Simulation summary

| compound | symmetry | functional | magnetic moment [μB per atom] |
|---|---|---|---|
| Sr2UCuAgS5 | Cm | r²SCAN | 0.20 |